Calculations on a surface Al atom (bonded to 6 Ru and 3 Al, and to 2 C of the adsorbate; 0.1 Å below the adsorbate-free surface's top heavy atom) beside intact adsorbed (benzene)(1,3-cyclohexadiene)ruthenium on pristine RuAl(110) (coverage = 1.00/nm2) with r2SCAN on r2SCAN+rVV10 geometries (remark: partly dissociated, with a bond stretched by over 18%; at best metastable, as a reacted form is lower) yield a Bader charge of Al (ground state) of 1.97 e and a Bader charge of Al (with the core hole, counting its charge) of 0.66 e.

With r2SCAN on r2SCAN+rVV10 geometries, we obtain for a surface Al atom (bonded to 6 Ni and 4 Al, and to Ni of the adsorbate; level with the adsorbate-free surface's top heavy atom; one of 2 alike) beside intact adsorbed Ni(CO)4 on pristine NiAl(110) (coverage = 1.08/nm2) (remark: partly dissociated, with a bond stretched by over 18%; at best metastable, as a reacted form is lower) a Bader charge of Al (ground state) of 1.54 e and a Bader charge of Al (with the core hole, counting its charge) of -0.03 e.

Calculations on a vacant aluminum site in corundum (Al2O3) (charge -3, atom: Al with 6 O at 1.85 to 1.97 Å, 2.4 Å from the defect) with r2SCAN yield a Bader charge of Al (ground state) of 2.51 e and a change in the Bader charge of Al (from the perfect crystal) of 0.00 e.

With r2SCAN, we obtain for interstitial H next to interstitial H in wurtzite AlN in P63mc (charge 0) a Bader charge of Al (mean over 3 atoms 1.9 Å from the defect's centre) of 2.40 e, a Bader charge of N (mean over 6 atoms 2.2 Å from the defect's centre) of -2.37 e, a Bader charge of Al (mean over 3 atoms 2.6 Å from the defect's centre) of 2.39 e and a Bader charge of Al (mean over 2 atoms 3.7 Å from the defect's centre) of 2.40 e.

Calculations on the aluminum–fluorine complex (Al_Ga–F_i) in InGaZnO4 in P2/m, #10 (Ga and Zn ordered in rows, charge -1, atom: Al with 1 F at 1.82 Å and 5 O at 1.87 to 2.09 Å, part of the defect) with r2SCAN yield a Bader charge of Al (ground state) of 2.52 e.